Calculated properties

According to r2SCAN+U, Zr2TiO3 [No. 189] has a modulus of rigidity of 128 GPa and a modulus of elasticity of 319 GPa. According to DFT-r2SCAN, the (11-20) surface plane of SrZn4Ge [No. 187] has a work function of 3.79 eV. At the Boltzmann equation in PET-MAD, on a structure that the potential relaxed and DFT didn't level, Cs2SrSiTe4 [No. 19] (temperature: 300) shows a direction-averaged lattice thermal conductivity at 300 K from the phonon BTE with a machine-learning interatomic potential of 0.22 W m⁻¹ K⁻¹, a phonon thermal conductivity in the direction of highest conductivity at 300 K from Boltzmann transport calculations with an ML potential of 0.24 W m⁻¹ K⁻¹, a κL along the lowest-κ direction at 300 K (MLIP, BTE) of 0.20 W m⁻¹ K⁻¹, a κL anisotropy (max/min) at 300 K from the phonon BTE with an ML potential of 1.23, a MLIP-BTE average κ_lat at 300 K with no isotope scattering of 0.22 W m⁻¹ K⁻¹ and an average fractional linewidth Γ/ω at T = 300 K from the phonon BTE with an ML potential of 7.03 %. According to DFT-r2SCAN, La2MgPd [P4/mmm] has a density of 6.03 g cm⁻³, a cohesive energy Ec of 3.85 eV/atom and a density of states at the Fermi level of 0.813 per eV per atom.